Computed values

Cr2VO5 [Cmcm], (011) surface / DFT (r2SCAN) / surface formation energy 1.20 J m-2
Co2AlB2 [Cmmm], (041) surface / DFT (r2SCAN) / surface formation energy 1.63 J m-2
Se5S [P1], (11-2) surface / r²SCAN+rVV10 / surface formation energy 0.24 J m-2
monoclinic Zr₃Pt₂CuIn₂Sb (111̄) surface [Cm, No. 8] / DFT (r2SCAN) / surface formation energy 1.59 J m-2
ScVN [P4/nmm], (110) surface / DFT (r2SCAN) / surface formation energy 1.66 J m-2
cubic YNbRu₂ (331) surface [Fm3̄m, No. 225] / DFT (r2SCAN) / surface formation energy 2.08 J m-2
orthorhombic SnICl (010) surface [Pca2₁, No. 29] / r²SCAN+rVV10 / surface formation energy 0.16 J m-2
Hf2Hg [P63/mmc], (10-13) surface / DFT (r2SCAN) / surface formation energy 1.48 J m-2